Computed values

r2SCAN, from the Fermi surface run on RhRe [Pnma, no. 62] finished: mean plasma frequency = 4.12 eV
r2SCAN, from the Fermi surface run on BeIr [Pm-3m, no. 221] finished: mean plasma frequency = 10.07 eV
r2SCAN, from the Fermi surface run on Co2SmSi2 [I4/mmm, no. 139] finished: mean plasma frequency = 4.07 eV
r2SCAN, from the Fermi surface run on CoFeHf [Imma, no. 74] finished: mean plasma frequency = 3.68 eV